Simulation summary

* Al3Ga3In2N8 (P3m1): evGW0@r²SCAN computed band gap 2.3 eV
* Ga3In2As5 (Imm2), (001)-plane biaxial strain: +3%: GFN1-xTB (tight binding) energy relative to the unstrained cell 9.714 meV/atom, mean in-plane stress, positive in tension 2.040 GPa
* In4Ni4Co4Zr3Hf (P-43m): BLYP (remark: doubtful: it includes the strain energy of another functional's geometry) formation energy -0.2 eV per atom
* Al2Ni2PtCu (Amm2): r²SCAN+rVV10 formation energy -0.5 eV per atom
* LiNbO3-type lithium metatantalate, applied [0001]–[11-20] shear of +1.12%: DFT-HSE06 electron effective mass 0.92 electron masses
* ZrTiAg8 (C2/m): PET-MAD-S 1.6 (machine-learned potential) bulk modulus 107 GPa
* Co2IrW (Cmcm): r²SCAN-L magnetic moment 0.3 μB per atom
* PtPd3Ta4 (Fmm2): MACE-MPA-0 (machine-learned potential) volume 16 Å³ per atom